formula, symmetry, functional, remark, heat of formation [eV atom⁻¹]
In2Al3P2As3, "R3m, No. 160", PBE+D3(BJ), doubtful: it includes the strain energy of another functional's geometry, -0.33